{"formula": "Ni₄Ti₃", "sg": "R3̄", "xc": "DFT (r2SCAN)", "D(E) averaged from about 0.4 eV below to about 0.4 eV above E_F [states/eV per atom]": 0.782}
{"formula": "NP₃V₅", "sg": "P6₃/mcm", "xc": "DFT-PBEsol", "D(E) averaged from about 0.4 eV below to about 0.4 eV above E_F [states/eV per atom]": 0.808}
{"formula": "HfTiTe4", "sg": "P-3m1", "xc": "mBEEF", "D(E) averaged from about 0.4 eV below to about 0.4 eV above E_F [states/eV per atom]": 0.373}
{"formula": "Ta11Ru", "sg": "C2/m", "xc": "DFT-PBEsol", "D(E) averaged from about 0.4 eV below to about 0.4 eV above E_F [states/eV per atom]": 1.042}